First-principles data

The (010) surface of Tb3InS6 (space group Pnnm) (ending in half a plane of In over S, from the bulk band edges) was studied in DFT-r2SCAN (remark: 4f levels left out), where its electron affinity equals 5.09 eV.